Computed values

Crystal; Symmetry; Case; Method; Remark; Result
Pd2In3; P-3m1; -; PBEsol + Boltzmann transport; the same calculation in r2SCAN missed its lab check; "electrical resistivity due to phonon scattering at 673 K, current along a 18.3 μΩ cm; c-axis phonon-limited resistivity at 673 K 28.0 μΩ cm; directionally averaged electron-phonon resistivity at 673 K 20.7 μΩ cm"
Os2LaSi2; I4/mmm, no. 139; -; r2SCAN + Boltzmann transport; this method missed its lab check; "electrical resistivity due to phonon scattering at 673 K, current along a 65.1 μΩ cm; c-axis phonon-limited resistivity at 673 K 28.0 μΩ cm; directionally averaged electron-phonon resistivity at 673 K 45.2 μΩ cm"
tantalum heminitride (Ta2N); P-3m1, no. 164; -; PBEsol + Boltzmann transport; the same calculation in r2SCAN missed its lab check; "electrical resistivity due to phonon scattering at 673 K, current along a 43.6 μΩ cm; c-axis phonon-limited resistivity at 673 K 27.5 μΩ cm; directionally averaged electron-phonon resistivity at 673 K 36.4 μΩ cm"
Mo2CoB2; Immm; -; r2SCAN+SOC + Boltzmann transport; the same calculation in r2SCAN missed its lab check; "electrical resistivity due to phonon scattering at 673 K, current along a 56.3 μΩ cm; ρph along the b axis at 673 K 41.3 μΩ cm; c-axis phonon-limited resistivity at 673 K 72.0 μΩ cm; directionally averaged electron-phonon resistivity at 673 K 53.7 μΩ cm"
β1-ZnNi; -; -; PBEsol + Boltzmann transport; the same calculation in r2SCAN missed its lab check; "electrical resistivity due to phonon scattering at 673 K, current along a 11.4 μΩ cm; c-axis phonon-limited resistivity at 673 K 5.63 μΩ cm; directionally averaged electron-phonon resistivity at 673 K 8.50 μΩ cm"
D019 Al3Y; P63/mmc; -; r2SCAN + Boltzmann transport; this method missed its lab check; "electrical resistivity due to phonon scattering at 673 K, current along a 56.4 μΩ cm; c-axis phonon-limited resistivity at 673 K 23.3 μΩ cm; directionally averaged electron-phonon resistivity at 673 K 38.3 μΩ cm"
ScRuSi; Pnma; -; r2SCAN+SOC + Boltzmann transport; "the same calculation in r2SCAN missed its lab check; the mean free path is too short for Boltzmann transport to be reliable"; "electrical resistivity due to phonon scattering at 673 K, current along a 340 μΩ cm; ρph along the b axis at 673 K 101 μΩ cm; c-axis phonon-limited resistivity at 673 K 182 μΩ cm; directionally averaged electron-phonon resistivity at 673 K 164 μΩ cm"
BePd2; I4/mmm, no. 139; -; r2SCAN+SOC + Boltzmann transport; the same calculation in r2SCAN missed its lab check; "electrical resistivity due to phonon scattering at 673 K, current along a 7.37 μΩ cm; c-axis phonon-limited resistivity at 673 K 12.0 μΩ cm; directionally averaged electron-phonon resistivity at 673 K 8.46 μΩ cm"
molybdenum monophosphide (MoP); P-6m2, no. 187; -; r2SCAN + Boltzmann transport; this method missed its lab check; "electrical resistivity due to phonon scattering at 673 K, current along a 31.1 μΩ cm; c-axis phonon-limited resistivity at 673 K 23.6 μΩ cm; directionally averaged electron-phonon resistivity at 673 K 28.1 μΩ cm"
tetragonal Mo5Si3; I4/mcm; -; r2SCAN+SOC + Boltzmann transport; "the same calculation in r2SCAN missed its lab check; the mean free path is too short for Boltzmann transport to be reliable"; "electrical resistivity due to phonon scattering at 673 K, current along a 104 μΩ cm; c-axis phonon-limited resistivity at 673 K 121 μΩ cm; directionally averaged electron-phonon resistivity at 673 K 109 μΩ cm"
W5Si3; I4/mcm; -; RPBE + Boltzmann transport; "the same calculation in r2SCAN missed its lab check; the mean free path is too short for Boltzmann transport to be reliable"; "electrical resistivity due to phonon scattering at 673 K, current along a 127 μΩ cm; c-axis phonon-limited resistivity at 673 K 154 μΩ cm; directionally averaged electron-phonon resistivity at 673 K 135 μΩ cm"
L10 ZnPt; -; -; RPBE + Boltzmann transport; the same calculation in r2SCAN missed its lab check; "electrical resistivity due to phonon scattering at 673 K, current along a 9.77 μΩ cm; c-axis phonon-limited resistivity at 673 K 6.22 μΩ cm; directionally averaged electron-phonon resistivity at 673 K 8.21 μΩ cm"
D023 zirconium trialuminide; -; D0_23 structure; r2SCAN + Boltzmann transport; this method missed its lab check; "electrical resistivity due to phonon scattering at 673 K, current along a 21.4 μΩ cm; c-axis phonon-limited resistivity at 673 K 42.3 μΩ cm; directionally averaged electron-phonon resistivity at 673 K 25.6 μΩ cm"
CuAl2-type In2Ag; -; -; r2SCAN+SOC + Boltzmann transport; the same calculation in r2SCAN missed its lab check; "electrical resistivity due to phonon scattering at 673 K, current along a 29.9 μΩ cm; c-axis phonon-limited resistivity at 673 K 32.6 μΩ cm; directionally averaged electron-phonon resistivity at 673 K 30.8 μΩ cm"
NiAs-type PbPt; -; -; RPBE + Boltzmann transport; the same calculation in r2SCAN missed its lab check; "electrical resistivity due to phonon scattering at 673 K, current along a 39.3 μΩ cm; c-axis phonon-limited resistivity at 673 K 75.5 μΩ cm; directionally averaged electron-phonon resistivity at 673 K 46.8 μΩ cm"
L10 InMg; -; -; PBEsol + Boltzmann transport; the same calculation in r2SCAN missed its lab check; "electrical resistivity due to phonon scattering at 673 K, current along a 11.1 μΩ cm; c-axis phonon-limited resistivity at 673 K 13.8 μΩ cm; directionally averaged electron-phonon resistivity at 673 K 11.9 μΩ cm"
D019 Rh3Mo; -; -; RPBE + Boltzmann transport; the same calculation in r2SCAN missed its lab check; "electrical resistivity due to phonon scattering at 673 K, current along a 48.4 μΩ cm; c-axis phonon-limited resistivity at 673 K 48.4 μΩ cm; directionally averaged electron-phonon resistivity at 673 K 48.4 μΩ cm"
D011 NiAl3; -; -; r2SCAN + Boltzmann transport; this method missed its lab check; "electrical resistivity due to phonon scattering at 673 K, current along a 34.7 μΩ cm; ρph along the b axis at 673 K 29.0 μΩ cm; c-axis phonon-limited resistivity at 673 K 35.6 μΩ cm; directionally averaged electron-phonon resistivity at 673 K 32.8 μΩ cm"
Hf2PbC; P63/mmc; -; RPBE + Boltzmann transport; the same calculation in r2SCAN missed its lab check; "electrical resistivity due to phonon scattering at 673 K, current along a 29.7 μΩ cm; c-axis phonon-limited resistivity at 673 K 136 μΩ cm; directionally averaged electron-phonon resistivity at 673 K 40.2 μΩ cm"
ScRu2; P63/mmc; -; r2SCAN + Boltzmann transport; "this method missed its lab check; the mean free path is too short for Boltzmann transport to be reliable"; "electrical resistivity due to phonon scattering at 673 K, current along a 170 μΩ cm; c-axis phonon-limited resistivity at 673 K 106 μΩ cm; directionally averaged electron-phonon resistivity at 673 K 142 μΩ cm"
RhNb; Pmma, no. 51; -; PBEsol + Boltzmann transport; "the same calculation in r2SCAN missed its lab check; the lattice has imaginary phonons at 295 K in one or more functionals; the mean free path is too short for Boltzmann transport to be reliable"; "electrical resistivity due to phonon scattering at 673 K, current along a 114 μΩ cm; ρph along the b axis at 673 K 69.6 μΩ cm; c-axis phonon-limited resistivity at 673 K 57.9 μΩ cm; directionally averaged electron-phonon resistivity at 673 K 74.3 μΩ cm"
Nb2B3; Cmcm, no. 63; -; RPBE + Boltzmann transport; the same calculation in r2SCAN missed its lab check; "electrical resistivity due to phonon scattering at 673 K, current along a 33.9 μΩ cm; ρph along the b axis at 673 K 46.3 μΩ cm; c-axis phonon-limited resistivity at 673 K 25.1 μΩ cm; directionally averaged electron-phonon resistivity at 673 K 33.0 μΩ cm"
LuGe2; Cmcm, no. 63; -; PBEsol + Boltzmann transport; the same calculation in r2SCAN missed its lab check; "electrical resistivity due to phonon scattering at 673 K, current along a 44.5 μΩ cm; ρph along the b axis at 673 K 66.1 μΩ cm; c-axis phonon-limited resistivity at 673 K 31.1 μΩ cm; directionally averaged electron-phonon resistivity at 673 K 43.0 μΩ cm"
Ti2SnC MAX phase; P63/mmc; -; r2SCAN+SOC + Boltzmann transport; the same calculation in r2SCAN missed its lab check; "electrical resistivity due to phonon scattering at 673 K, current along a 29.1 μΩ cm; c-axis phonon-limited resistivity at 673 K 77.4 μΩ cm; directionally averaged electron-phonon resistivity at 673 K 36.8 μΩ cm"